Q: What does the study of doping limits (r²SCAN, against HSE06's band edges) give for N8 Si6 Sr1 (Imm2)?
A: The n-type doping limit (E_CBM − EF) is 0.13 eV and the VBM-referenced Fermi energy at the hole-doping limit is 0.99 eV.

Task: estimate the PBEsol result for Pt2HfSi (Cmcm).
Answer: crystal density 15.79 g cm⁻³, energy above the lowest-energy combination of other phases 11 meV per atom and density of states at the Fermi energy 0.37 per eV per atom

Q: What does r²SCAN+D4 give for Au2 O10 Se3 (Cmc21)?
A: The shear modulus G is 20 GPa and the elastic modulus is 50 GPa.

Q: What does HSE06 give for Ga1 In1 Se3 (P61)?
A: The hole Fermi surface complexity factor (HSE06) is 1.2, the minimum effective mass of holes over all directions at the HSE06 level is 2.17 m0, the HSE06-calculated hole mass mh along the highest-mass direction is 2.54 m0, the smallest HSE06-calculated vertical energy distance from the hole band to the next band near the VB edge is 0.02 eV, the assured hole Fermi surface complexity factor (HSE06) is 1.2 and the assured m*_DOS,h (HSE06) is 2.61 m0.

Q: What does r2SCAN give for a (110) slab of cubic zirconium oxysulfide?
A: The surface energy γ is 0.9 J/m^2.

Task: estimate the r2SCAN result for a (10-1) slab of C2 Sc2 W1 (C2/c).
Answer: surface energy γ 1.8 J/m^2

Task: estimate the PET-MAD, on structures that it relaxed and DFT didn't result for a (10-10) slab of Al3 Cu2 Eu1 (P6/mmm) (remark: on the EuAl side of (10−10), next to Al and Eu).
Answer: dissociative adsorption barrier of gas-phase N2 (MLIP, on MLIP-relaxed structures) 0.80 eV, ΔE‡(N2* dissociation, MLIP//MLIP) 0.97 eV and N2 dissociation TS energy from a machine-learning potential on structures it optimized 0.802 eV

Task: estimate the G₀W₀@r²SCAN result for O6 Sn3 W1 (C2/c).
Answer: calculated Eg^QP (G₀W₀) 3.21 eV